Computed values

Q: What does HSE06 on r2SCAN geometries give for a Zn atom (bonded to 4 O; 2.52 Å from the defect) at interstitial H (charge -1; as H on metal; nearest metals Zn at 1.6 Å, In at 2.0 Å, Zn at 2.5 Å, Zn at 2.5 Å and Ga at 3.0 Å) in InGaZnO$_4$ in the amorphous state (remark: such values missed their lab check; a learned potential made the glass; usually not the lowest form at this charge)?
A: The ⁶⁷Zn NMR quadrupolar coupling parameter C_Q is -16.4 MHz.

Q: What does HSE06 on r2SCAN geometries give for a Zn atom (bonded to 6 O at 2.05 to 2.40 Å) in amorphous indium gallium zinc oxide with an atomic ratio of In:Ga:Zn = 4:1:1 (pristine, quenched model 2) (remark: such values missed their lab check; a learned potential made the glass)?
A: The ⁶⁷Zn NMR quadrupolar coupling parameter C_Q is 14.1 MHz.

Q: What does HSE06 on r2SCAN geometries give for a Zn atom (neighbours O at 1.96, 2.01 and 2.03 Å; H at 1.67 Å; nearest metal Zn at 2.83 Å; 1.67 Å from the defect) at an O vacancy holding one H (charge +1; as H on metal; the missing O was bonded to 1 In and 3 Zn; nearest metals Zn at 1.9 Å, Zn at 1.9 Å, Zn at 2.5 Å, In at 2.7 Å and In at 3.3 Å) in amorphous In-Zn oxide (In:Zn = 1:3) (remark: such values missed their lab check; a learned potential made the glass; the structure isn't a minimum in HSE06)?
A: The ⁶⁷Zn NMR quadrupolar coupling parameter C_Q is 17.3 MHz and the EFG asymmetry parameter η is 0.59.

Task: estimate the r²SCAN result for a Zn atom (with a share of the trapped electrons; neighbours O at 1.94, 2.07 and 2.08 Å; nearest metal In at 2.78 Å; 2.22 Å from the defect) at an O vacancy holding one H (charge -1; as H on metal; the missing O was bonded to 2 In and 2 Zn; nearest metals In at 2.1 Å, Zn at 2.2 Å, Zn at 2.3 Å, In at 2.4 Å and In at 2.8 Å) in amorphous In-Ga-Zn oxide (In:Ga:Zn = 4:2:3) (remark: such values missed their lab check; a learned potential made the glass; it may ionize in a larger cell; metals trap two of the electrons, and in HSE06 such forms are almost never as stable as charge +1).
Answer: ⁶⁷Zn NMR quadrupolar coupling parameter C_Q 12.9 MHz and EFG asymmetry parameter η 0.89

Task: estimate the HSE06 on r2SCAN geometries result for a Zn atom (bonded to 4 O; 3.97 Å from the defect) at an O vacancy (charge +2; the missing O was bonded to 4 In; nearest metals In at 2.1 Å, In at 2.3 Å, In at 2.3 Å, In at 2.6 Å and Zn at 3.0 Å) in amorphous In-Zn mixed oxide with a molar In-to-Zn ratio of 1:1 (remark: such values missed their lab check; a learned potential made the glass).
Answer: ⁶⁷Zn NMR quadrupolar coupling parameter C_Q -8.1 MHz

Task: estimate the LAK on r2SCAN geometries result for a Zn atom (bonded to 5 O; to 4 O without the defect; 2.52 Å from the defect) at interstitial H (charge -1; as a hydroxyl; nearest metals Zn at 2.4 Å, Zn at 2.5 Å, In at 2.5 Å, Zn at 2.5 Å and In at 2.9 Å) in amorphous indium gallium zinc oxide with an atomic ratio of In:Ga:Zn = 5:1:6 (remark: such values missed their lab check; a learned potential made the glass; metals trap two of the electrons, and in HSE06 such forms are almost never as stable as charge +1; includes a lasting rearrangement of the glass).
Answer: ⁶⁷Zn NMR quadrupolar coupling parameter C_Q 30.4 MHz

Task: estimate the LAK on r2SCAN geometries result for a Zn atom (bonded to 3 O; to 4 O without the defect; 3.90 Å from the defect) at an O vacancy holding one H (charge -1; as H on metal; the missing O was bonded to 4 Zn; nearest metals Zn at 1.8 Å, Zn at 1.8 Å, Zn at 2.2 Å, Zn at 2.7 Å and Zn at 3.3 Å) in amorphous Ga-Zn mixed oxide with a molar Ga-to-Zn ratio of 1:5 (remark: such values missed their lab check; a learned potential made the glass; metals trap two of the electrons, and in HSE06 such forms are almost never as stable as charge +1).
Answer: ⁶⁷Zn NMR quadrupolar coupling parameter C_Q 7.6 MHz

Task: estimate the r²SCAN result for a Zn atom (bonded to 4 O at 1.92 to 2.03 Å) in amorphous In-Ga-Zn oxide (In:Ga:Zn = 1:3:6) (defect-free, quenched sample 2) (remark: such values missed their lab check; a learned potential made the glass).
Answer: ⁶⁷Zn NMR quadrupolar coupling parameter C_Q -16.5 MHz and EFG asymmetry parameter η 0.20

Task: estimate the LAK on r2SCAN geometries result for a Zn atom (bonded to 5 O; to 4 O without the defect; 2.44 Å from the defect) at interstitial H (charge -1; as a hydroxyl; nearest metals Zn at 2.4 Å, Zn at 2.5 Å, Zn at 2.6 Å, In at 2.8 Å and Zn at 3.1 Å) in amorphous In-Ga-Zn oxide (In:Ga:Zn = 1:1:2) (remark: such values missed their lab check; a learned potential made the glass; it may ionize in a larger cell; metals trap two of the electrons, and in HSE06 such forms are almost never as stable as charge +1).
Answer: ⁶⁷Zn NMR quadrupolar coupling parameter C_Q -19.8 MHz

Task: estimate the r²SCAN result for a Zn atom (bonded to 5 O at 2.03 to 2.31 Å) in amorphous In-Ga-Zn oxide (In:Ga:Zn = 1:1:4) (defect-free, quenched sample 1) (remark: such values missed their lab check; a learned potential made the glass).
Answer: ⁶⁷Zn NMR quadrupolar coupling parameter C_Q 27.1 MHz and EFG asymmetry parameter η 0.48

Task: estimate the HSE06 on r2SCAN geometries result for a Zn atom (bonded to 4 O; 2.45 Å from the defect) at interstitial H (charge +1; as a hydroxyl; nearest metals Zn at 2.4 Å, Zn at 2.5 Å, In at 2.6 Å, In at 2.7 Å and In at 2.9 Å) in amorphous In-Zn mixed oxide with a molar In-to-Zn ratio of 2:1 (remark: such values missed their lab check; a learned potential made the glass).
Answer: ⁶⁷Zn NMR quadrupolar coupling parameter C_Q 18.4 MHz

Q: What does r²SCAN give for a Zn atom (bonded to 4 O; 3.30 Å from the defect) at interstitial H (charge -1; as a hydroxyl; nearest metals Zn at 2.4 Å, In at 2.5 Å, Zn at 2.7 Å, Zn at 2.7 Å and In at 2.9 Å) in amorphous indium gallium zinc oxide with an atomic ratio of In:Ga:Zn = 2:1:2 (remark: such values missed their lab check; a learned potential made the glass; metals trap two of the electrons, and in HSE06 such forms are almost never as stable as charge +1; includes a lasting rearrangement of the glass)?
A: The ⁶⁷Zn NMR quadrupolar coupling parameter C_Q is 28.4 MHz and the EFG asymmetry parameter η is 0.74.